Simulation summary

## C12H12CdI2N2 in C2/c
r2SCAN+rVV10 results
valence band DOS mass: 4.9 m0
effective density of states in the valence band at room temperature: 2.8e+20 cm⁻³
E(VB) − E(VB−1): 0.00 eV

## BiHgO2Br in P2_1/m
r2SCAN+rVV10 results
valence band DOS mass: 2.5 m0
effective density of states in the valence band at room temperature: 1e+20 cm⁻³
E(VB) − E(VB−1): 0.36 eV

## Ca2MnAlO5 in Ima2
hybrid DFT (HSE06) results
valence band DOS mass: 1.1 m0
effective density of states in the valence band at room temperature: 2.9e+19 cm⁻³

## C12H14N2O6P2Zn in P-1
r2SCAN+rVV10 results
valence band DOS mass: 4.2 m0
effective density of states in the valence band at room temperature: 2.1e+20 cm⁻³
E(VB) − E(VB−1): 0.13 eV

## In2S5 in C2/c
r2SCAN+rVV10 results
valence band DOS mass: 2.3 m0
effective density of states in the valence band at room temperature: 8.8e+19 cm⁻³
E(VB) − E(VB−1): 0.00 eV

## BiCuO2 in P21/m
r2SCAN+rVV10 results
valence band DOS mass: 3.5 m0
effective density of states in the valence band at room temperature: 1.7e+20 cm⁻³
E(VB) − E(VB−1): 0.32 eV

## caoxite (CaC2O4·3H2O)
r2SCAN+rVV10 results
valence band DOS mass: 18 m0
effective density of states in the valence band at room temperature: 2e+21 cm⁻³
E(VB) − E(VB−1): 0.11 eV

## H5As3O10 in P-1
r2SCAN+rVV10 results
valence band DOS mass: 11 m0
effective density of states in the valence band at room temperature: 9.6e+20 cm⁻³
E(VB) − E(VB−1): 0.03 eV

## Ni(IO3)2·2H2O in Pbca
r2SCAN+rVV10 results
valence band DOS mass: 9.0 m0
effective density of states in the valence band at room temperature: 6.8e+20 cm⁻³
energy offset ΔE to the next same-spin valence band: 0.00 eV

## ZrSeS2 in P2_1/m
r2SCAN+rVV10 results
valence band DOS mass: 1.1 m0
effective density of states in the valence band at room temperature: 2.9e+19 cm⁻³
E(VB) − E(VB−1): 0.22 eV

## C6H4AgN3O3 in P2_1/c
r2SCAN+rVV10 results
valence band DOS mass: 14 m0
effective density of states in the valence band at room temperature: 1.3e+21 cm⁻³
E(VB) − E(VB−1): 0.00 eV

## GeAsP in P1
r2SCAN+rVV10 results
valence band DOS mass: 0.94 m0
effective density of states in the valence band at room temperature: 2.3e+19 cm⁻³
E(VB) − E(VB−1): 0.74 eV